1. Sr2IrSn2 [C2/m, No. 12]: r2SCAN energy of formation -0.6 eV/atom
2. V2Ga [I4/mmm]: r2SCAN volume 14 Å³/atom
3. Ca5GeSi2 [I4/mcm, No. 140]: r2SCAN nearest neighbours (Si–Si) 2.43 Å, nearest neighbours (Ca–Si) 3.04 Å, nearest neighbours (Ca–Ge) 3.25 Å
4. Sc2PdAl [P4/mmm]: r2SCAN mean Bader basin volume (Sc) 11.7 Å³, mean Bader basin volume (Pd) 26.0 Å³, mean Bader basin volume (Al) 25.1 Å³
5. BaMg2Pt [Cmcm, No. 63]: r2SCAN nearest neighbours (Mg–Pt) 2.75 Å, nearest neighbours (Ba–Pt) 3.26 Å
6. V6Mo [R-3, No. 148]: r2SCAN (remark: metallic, and in good metals electrons carry most of the heat) electronic thermal conductivity by Wiedemann Franz at 300 K (PBEsol) 28 W/(m K), bulk over shear modulus 4.49, longitudinal sound speed 6.16 km/s, transverse sound speed 2.55 km/s, mean sound speed 2.89 km/s, Debye temperature 360 K, minimum lattice thermal conductivity 1.1 W/(m K)
7. Ba2CeMg2Bi4 [C2/m, No. 12]: r2SCAN+rVV10 nearest neighbours (Mg–Bi) 2.91 Å, nearest neighbours (Ce–Bi) 3.28 Å, nearest neighbours (Ba–Bi) 3.56 Å
8. FeRuAlSi [F-43m, No. 216]: r2SCAN absorption of a small sphere in water (400 to 700 nm) 14 μm²/μm³, absorption of a small sphere in water (700 to 1350 nm) 10 μm²/μm³